DFT results

Calculations on delta-Pd2Al3 (space group P-3m1) with HSE06 yield a density of states within about 0.4 eV of the Fermi level of 0.201 states/eV per atom.
With r2SCAN+SOC, we obtain for WHfC (space group P31m, trigonal) a density of states within about 0.4 eV of the Fermi level of 0.409 states/eV per atom.
Calculations on neutral Pd_P in BiPd₄BaP₂ (space group P4/mmm, tetragonal) (32-atom cell) with r2SCAN+SOC yield a density of states within about 0.4 eV of the Fermi level of 0.584 states/eV per atom.
Calculations on ZnRhIrTa (space group I4̄m2, tetragonal) with HSE06 yield a density of states within about 0.4 eV of the Fermi level of 0.232 states/eV per atom, a shear modulus (Hill average) of 109.7 GPa, a Young's modulus (Hill average) of 288.4 GPa, an elastic constant C11 of 343.8 GPa, an elastic constant C12 of 197.3 GPa and an elastic constant C13 of 219.2 GPa.
Calculations on a neutral Cu vacancy (site 2 of 2) in CaPd6Cu6 (space group C2/m) (26-atom cell) with HSE03 yield a density of states within about 0.4 eV of the Fermi level of 0.245 states/eV per atom.
Calculations on CoFeMn₁₄ (space group P4/mmm, tetragonal) with PBEsol (remark: doubtful) yield a density of states within about 0.4 eV of the Fermi level of 1.276 states/eV per atom, a spin polarisation near the Fermi level of -6.10 % and a largest spin moment on one atom of 1.417 μB.
Calculations on Si_Ga (site 2 of 3) in Ga₄Au₃Sr₂Sb (space group C222, orthorhombic) (1 in 12) with HSE06 yield a density of states within about 0.4 eV of the Fermi level of 0.308 states/eV per atom.
With LDA, we obtain for Fe_V in lacunar spinel GaV₄Se₈ (space group F4̄3m, cubic) (6.25% Fe) a density of states within about 0.4 eV of the Fermi level of 0.688 states/eV per atom, a spin polarisation near the Fermi level of -3.57 %, a net spin moment of the cell of 3.624 μB and a largest spin moment on one atom of 0.695 μB.
With r2SCAN, we obtain for Zr_Ti in InTi₂ (space group I4/mmm, tetragonal) (1 in 18) a density of states within about 0.4 eV of the Fermi level of 0.855 states/eV per atom.
Calculations on Pt_Co in CoRu₅NbTa (space group P4/mmm, tetragonal) (1 in 4) with HSE06 yield a density of states within about 0.4 eV of the Fermi level of 0.803 states/eV per atom.
With r2SCAN, we obtain for K_Sc in AlB2-type ScB₂ (1 in 8) a density of states within about 0.4 eV of the Fermi level of 0.275 states/eV per atom.
Calculations on neutral v_Y (16-fold site) in NiFe₈Y₃ (space group R3̄m, rhombohedral) (36-atom cell) with PBEsol yield a density of states within about 0.4 eV of the Fermi level of 1.072 states/eV per atom, a spin polarisation near the Fermi level of -24.80 %, a net spin moment of the cell of 48.81 μB and a largest spin moment on one atom of 2.293 μB.
With vdW-DF2, we obtain for neutral v_Ru (next to 12 Mn, 3 Nb and 1 Ru) in Ru₃Mn₈Nb (space group P3m1, trigonal) (36-atom cell) a density of states within about 0.4 eV of the Fermi level of 1.207 states/eV per atom.
With r2SCAN+SOC, we obtain for Bi_S (site 4 of 4) in WTaS₄ (space group R3m, rhombohedral) (1 in 16) a density of states within about 0.4 eV of the Fermi level of 0.241 states/eV per atom.
Calculations on Mo₃TiZr₂N₆ (space group P312, trigonal) with r2SCAN yield a density of states within about 0.4 eV of the Fermi level of 0.338 states/eV per atom.
With HISS+SOC, we obtain for Zr2TeSe (space group Amm2) a density of states within about 0.4 eV of the Fermi level of 0.297 states/eV per atom and an energy of mixing from ZrTe and ZrSe in the P63/mmc structure of 44.07 meV/atom.